{"formula": "Pca21-phase ZrO2 doped with 12.5% Gd and 6.25% Si (cation-site basis) and containing 3.12% compensating O vacancies (O-site basis)", "case": "zero pressure, single Zr26Gd4Si2O62 SQS realization, uniform (no nucleation or domain walls) switching via Pbcm with through-plane O displacement past the cations", "xc": "DFT-LDA", "remark": "the same calculation in r2SCAN+rVV10 missed its lab check; the polar phase is strongly distorted; real films switch at far lower fields", "intrinsic coercive field for forward switching, from the steepest slope of the energy path [MV/cm]": 18.2, "E_c,int from the path's maximum slope, backward direction [MV/cm]": 23.4}